First-principles data

Within PBE, cubic tungstic oxide (ε_[001] = -2%, uniaxial) is found to have a lowest zone-center optical phonon frequency (negative if imaginary) of -328.2 cm^-1. Within LDA, GeSi7C8 (P3m1) is found to have a lowest zone-center optical phonon frequency (negative if imaginary) of 97.62 cm^-1, an average high-frequency dielectric constant of 7.125, a static refractive index n(0) averaged over directions of 2.669 and a birefringence Δn (n<sub>e</sub> − n<sub>o</sub>) of 0.043. Within PET-OMat-S (machine-learned potential), Al<sub>2</sub>PtCo (Pmc2<sub>1</sub>) is found to have a lowest zone-center optical phonon frequency (negative if imaginary) of 71.35 cm^-1. 2H-germanium (ε_[11-20] = -1%, uniaxial) was studied in Tersoff (force field), where its lowest zone-center optical phonon frequency (negative if imaginary) equals 111.3 cm^-1. K2ClBr (R-3m) (-3% biaxial strain in the (0001) plane, other dimensions held) was studied in PBEsol, where its lowest zone-center optical phonon frequency (negative if imaginary) equals 96.58 cm^-1 and its average high-frequency dielectric constant equals 2.594. GaInAsSb (Pmm2) was studied in PBEsol, where its lowest zone-center optical phonon frequency (negative if imaginary) equals 47.02 cm^-1. PdCaBr<sub>6</sub> (R-3) was studied in RPBE, where its lowest zone-center optical phonon frequency (negative if imaginary) equals 48.55 cm^-1. Li2AuGa (F-43m) was studied in MACE-MPA-0 (machine-learned potential), where its lowest zone-center optical phonon frequency (negative if imaginary) equals 118.9 cm^-1. Within PBE+D3(BJ), HfSSe (P3m1) (ε_[0001] = -3%, uniaxial) is found to have a lowest zone-center optical phonon frequency (negative if imaginary) of 112.5 cm^-1. Within SevenNet-l3i5+D3(BJ) (machine-learned potential), MoWS<sub>2</sub>Se<sub>2</sub> (P3m1) (-2.4% biaxial strain parallel to (0001)) is found to have a lowest zone-center optical phonon frequency (negative if imaginary) of 18.26 cm^-1. ZnMgO<sub>2</sub> (Pmma) (+2% biaxial strain parallel to (100)) was studied in PBE+D3(BJ), where its lowest zone-center optical phonon frequency (negative if imaginary) equals 77.17 cm^-1 and its average high-frequency dielectric constant equals 3.785. Within PBEsol, AlBN2 (P3m1) (-3% biaxial strain in the (0001) plane) is found to have a lowest zone-center optical phonon frequency (negative if imaginary) of 141.1 cm^-1. Within SevenNet-l3i5 (machine-learned potential), Li<sub>2</sub>O (dilithium oxide) (Pn-3m) is found to have a lowest zone-center optical phonon frequency (negative if imaginary) of -63.59 cm^-1. Within PBEsol, Ca<sub>3</sub>SiSe (Imma) (-1% biaxial strain parallel to (001)) is found to have a lowest zone-center optical phonon frequency (negative if imaginary) of -66.59 cm^-1. Lu2YAl3O9 (Cmmm) was studied in SevenNet-l3i5 (machine-learned potential), where its lowest zone-center optical phonon frequency (negative if imaginary) equals -225.3 cm^-1. Al<sub>8</sub>WTaTi<sub>2</sub> (Imm2) was studied in PET-OMat-S (machine-learned potential), where its lowest zone-center optical phonon frequency (negative if imaginary) equals 100.5 cm^-1. AgTh<sub>2</sub> (I4/mcm) was studied in PET-OMat-S (machine-learned potential), where its lowest zone-center optical phonon frequency (negative if imaginary) equals 47.94 cm^-1. Within GFN1-xTB (tight binding), GaIn<sub>3</sub>N<sub>3</sub>As (P3m1) (-1% biaxial strain parallel to (11-20)) is found to have a lowest zone-center optical phonon frequency (negative if imaginary) of 20.19 cm^-1. Within PBEsol, wurtzite indium monophosphide is found to have a lowest zone-center optical phonon frequency (negative if imaginary) of 50.18 cm^-1. Within PBEsol, orthorhombic perovskite sodium metatantalate (Pnma) is found to have a lowest zone-center optical phonon frequency (negative if imaginary) of 60.62 cm^-1, an average high-frequency dielectric constant of 5.340 and a static refractive index n(0) averaged over directions of 2.311. LaB<sub>2</sub> (P6/mmm) (+3% (11-20) biaxial strain, out-of-plane dimension fixed) was studied in PBE, where its lowest zone-center optical phonon frequency (negative if imaginary) equals 249.8 cm^-1. Within PBE, Pb2SeTe (R-3m) (+0.5% biaxial strain in the (0001) plane) is found to have a lowest zone-center optical phonon frequency (negative if imaginary) of 12.96 cm^-1. Cu3Cd3P4 (P-43m) was studied in PET-OMAD-S (machine-learned potential), where its lowest zone-center optical phonon frequency (negative if imaginary) equals 22.03 cm^-1. Within PET-OMat-S (machine-learned potential), CuIn<sub>2</sub>P (Cmcm) is found to have a lowest zone-center optical phonon frequency (negative if imaginary) of 44.53 cm^-1.